Simulation summary

Within PBEsol+SOC, Co2Fe6MnNi (space group P4mm) is found to have a magnetic moment of 1.99 μ_B/atom.

LiBSe2 (space group I-42d) (-0.5% uniaxial strain along [001]) was studied in MS0, where its mean atomic volume equals 17.6 Å3/atom.

Co3Ni2 (space group P4/mmm) was studied in PBEsol, where its mean atomic volume equals 10.4 Å3/atom.

AlGa4NP4 (space group P1) was studied in LDA, where its calculated energy gap equals 1.54 eV.

Br3CsPd (space group P63/mmc) was studied in MACE-MPA-0 (machine-learned potential), where its C44 equals 1.51 GPa, its ν (Hill average) equals 0.353, its isotropic aggregate V_P equals 1.952 km/s, its isotropic aggregate V_S equals 0.929 km/s and its Debye temperature Θ_D from the average sound velocity equals 96.65 K.

NbWMoTe6 (space group P3m1) was studied in rev-vdW-DF2, where its E_f equals -0.18 eV per atom.

ZnSiO3 (space group Ibam) (+2% uniaxial strain along [001]) was studied in DD-r2SCANH, where its calculated E_g^dir equals 7.858 eV.

Within HISS, MnS3Se3Sn2 (space group Cm) (ε_biax = +1.5% in the (001) plane, all other strains zero) is found to have a magnetic moment of 0.33 μ_B/atom.